Computed values

compound, space group, functional, result
C12H25NO13, P1, r²SCAN+rVV10, m*h (8° off [1−10]) 3.6 m0; m*h (2° off [110]) 14 m0; effective hole mass along the ab-plane normal 31 m0
TlAgMnBr4, P21/m, r²SCAN+U+rVV10, mh* (∥ b) 0.77 m0; hole effective mass mh* at 3° from [001] 5.1 m0; valence-band hole effective mass at an angle of 3° to the reciprocal axis a* 37 m0
C18H14FNO4, P21, r²SCAN+rVV10, hole effective mass along [100] 19 m0; mh* (∥ b) 33 m0
diselenium pentoxide, P21/c, r²SCAN+rVV10, mh* (∥ b) 2.0 m0; hole effective mass mh* at 14° from [001] 2.7 m0; valence-band hole effective mass at an angle of 14° to the reciprocal axis a* 4.5 m0
Lu2Cu(SO4)2(TeO3)2, P-1, r2SCAN meta-GGA, hole effective mass mh* at 4° from [001] 12 m0
CaCuV2O7, P2/c, r2SCAN meta-GGA, m*h (22° off [101]) 19 m0
Rb3AgNi2F9, C2/m, r²SCAN+U, m*h (3° off [10−1]) 0.92 m0; m*h (23° off [101]) 5.8 m0; mh* (∥ b) 8.4 m0
CuInTeS, Cc, r²SCAN+rVV10, valence-band hole effective mass at an angle of 19° to the reciprocal axis a* 0.79 m0; mh* (∥ b) 0.80 m0; hole effective mass mh* at 19° from [001] 1.0 m0
Tl2FeCl4, P21, r²SCAN+U+rVV10, mh* (∥ b) 7.5 m0; hole effective mass along [100] 9.8 m0
tellurium(IV) bromide, C2/c, r²SCAN+rVV10, hole effective mass mh* at 7° from [001] 2.1 m0; mh* (∥ b) 4.2 m0; valence-band hole effective mass at an angle of 7° to the reciprocal axis a* 7.7 m0
Co3(P2O7)2, P21/c, r²SCAN+U, hole effective mass along [100] 1.1 m0; mh* (∥ b) 32 m0
ordered TiI1.5Cl0.5, Pmn21, r²SCAN+U+rVV10, hole effective mass along [100] 5.4 m0; mh* (∥ b) 8.9 m0
C13H15O4P, P21, r²SCAN+rVV10, hole effective mass mh* at 2° from the (001) normal 9.2 m0; mh* (∥ b) 14 m0; hole effective mass at 2° from the a axis 16 m0
calcium bromapatite (Ca5(PO4)3Br), -, r2SCAN meta-GGA, effective hole mass along the crystallographic c axis 0.27 m0
C4H4N4O2Zn, P21/c, r²SCAN+rVV10, effective hole mass along the crystallographic c axis 1.5 m0; hole effective mass perpendicular to the bc plane 7.1 m0; mh* (∥ b) 7.7 m0
Bi(SO4)F, Pnma, r2SCAN meta-GGA, hole effective mass along [100] 0.60 m0; mh* (∥ b) 0.76 m0; effective hole mass along the crystallographic c axis 2.9 m0
FrBiO2, C2/c, r²SCAN+rVV10, hole effective mass mh* at 18° from [001] 1.5 m0; mh* (∥ b) 5.4 m0; valence-band hole effective mass at an angle of 18° to the reciprocal axis a* 12 m0
TlZnRuCl6, P312, r²SCAN+rVV10, in-plane (ab) hole effective mass 6.4 m0
C20H34N6NiO4, P-1, r²SCAN+rVV10, m*h (7° off [110]) 38 m0
Li5MnBr8, Cmmm, r²SCAN+U, mh* (∥ b) 9.4 m0; effective hole mass along the crystallographic c axis 12 m0; hole effective mass along [100] 19 m0
Ba2PtPuO6, C2/m, r2SCAN meta-GGA, effective hole mass along the crystallographic c axis 0.40 m0; mh* (∥ b) 0.73 m0
Ba3MgPu2O9, P-3m1, r2SCAN meta-GGA, in-plane (ab) hole effective mass 8.1 m0
RbLiScF5, C2/c, r2SCAN meta-GGA, valence-band hole effective mass at an angle of 8° to the reciprocal axis a* 7.3 m0; mh* (∥ b) 37 m0
SrBi6V4O20, P-1, r2SCAN meta-GGA, m*h (2° off [101]) 1.9 m0; m*h (28° off [11−1]) 5.0 m0; hole effective mass mh* at 26° from the b* axis 14 m0